Computed values

1. Ba2CN2F2 (No. 164): PET-MAD-S 1.6 (machine-learned potential) volume 20.1 Å³ per atom